Calculated properties

crystal; system; functional; remark; electron barrier shift (positive for an increase in effective work function) [eV]
C_O substitution in the TaN(001)/amorphous Al2O3/TaN(001) sandwich containing 4.8 extra O per nm²; d = 2.1 Å from the electrode's outermost plane, interface 1, 2 Al + 1 Ta coordination, 8.0×10¹³ cm^-2; LAK; "one site in one model; only its sign was checked against measurements"; 0.15
Al on Ti's site in a stack of amorphous HfO2 and amorphous SiO2 between TiN(001) electrodes with 1.7 more O per nm²; in the electrode's outer plane at interface 1 (with the amorphous HfO2), at a site bonded to 5 N + 1 O, 8.6×10¹³ per cm²; DFT (PBEsol); "one site in one model; only its sign was checked against measurements"; -0.04
oxygen vacancy in an O-rich Mo(110)/m-HfO2(010)/Mo(110) stack (5.6 additional O per nm²); within the monoclinic HfO2 layer, d = 4.3 Å from the electrode's outermost plane, interface 2, 4 Hf neighbours, 9.4×10¹³ cm^-2; hybrid DFT (HSE06); "one site in one model; only metastable here; only its sign was checked against measurements"; -0.03
V_O in a TiN(111)/m-HfO2(001)/TiN(111) stack; d = 2.1 Å from the electrode's outermost plane, interface 1, 2 Hf + 1 Ti coordination, 6.3×10¹³ cm^-2; DFT (PBEsol); "one site in one model; the oxide holds a little charge at the Fermi level; only its sign was checked against measurements"; -0.04
interstitial Cl atom in a stack of amorphous Al2O3 between two Mo(110) electrodes, with 6.2 excess O atoms per nm²; 2.2 Å from the outermost electrode layer at interface 1, areal density 8.9×10¹³ cm⁻²; LAK; "one site in one model; includes another atom's leaving its site; another form of the defect shifts it differently; only its sign was checked against measurements"; 0.37
O on N's site in a stack of amorphous ZrO2 between TiN(001) electrodes; 4.2 Å inside the electrode from interface 1, at a site bonded to 6 Ti, 8.6×10¹³ per cm²; DFT (PBEsol); "one site in one model; the oxide holds a little charge at the Fermi level; only its sign was checked against measurements"; -0.01
H substituting for O in an orthorhombic Hf0.5Zr0.5O2 capacitor with W(001) electrodes; d = 1.9 Å from the electrode's outermost plane, interface 1, 2 Hf + 1 W coordination, 7.5×10¹³ cm^-2; DFT (r2SCAN); "one site in one model; the oxide holds a little charge at the Fermi level; only its sign was checked against measurements"; 0.03
H on O's site in a stack of orthorhombic Hf0.5Zr0.5O2 between TiN(111) electrodes; 0.9 Å from the electrode's outer plane at interface 1, at a site bonded to 3 Ti + 1 Zr, 6.3×10¹³ per cm²; DFT (PBEsol); "one site in one model; the oxide holds a little charge at the Fermi level; only its sign was checked against measurements"; 0.02
O_i defect in a TiN(001)/a-Al2O3/TiN(001) capacitor stack with an added O areal density of 5.2 nm⁻²; 1.7 Å from the outermost electrode layer at interface 1, areal density 8.6×10¹³ cm⁻²; hybrid DFT (HSE06); "one site in one model; the defect moves or rebonds away from this site; includes another atom's leaving its site; includes a wider rearrangement of the stack; only its sign was checked against measurements"; -0.54
H interstitial in a TaN(001)/amorphous HfO2/TaN(001) stack; in the electrode, 3.2 Å from interface 1, 8.0×10¹³ cm⁻²; hybrid DFT (HSE06); "one site in one model; includes a wider rearrangement of the stack; only its sign was checked against measurements"; -0.03
F on O's site in a stack of amorphous HfO2 between Ti3AlC(001) electrodes; 1.8 Å from the electrode's outer plane at interface 1, at a site bonded to 1 Al + 2 Hf, 7.2×10¹³ per cm²; hybrid DFT (HSE06); "one site in one model; includes a wider rearrangement of the stack; run without spin; only its sign was checked against measurements"; -0.09
substitutional H on the O site in the W(110)/m-HfO2(010)/W(110) metal–insulator–metal stack; d = 1.5 Å from the electrode's outermost plane, interface 1, 1 Hf + 2 W coordination, 9.4×10¹³ cm^-2; DFT (PBEsol); "one site in one model; includes another atom's leaving its site; only its sign was checked against measurements"; 0.00
Ti on Si's site in a stack of amorphous SiO2 between Ru(0001) electrodes with 1.1 more O per nm²; interface 1, 2.6 Å from the electrode's outer plane, site bound to 4 O, 10.5×10¹³ /cm²; LAK; "one site in one model; another form of the defect shifts it differently; only its sign was checked against measurements"; 0.24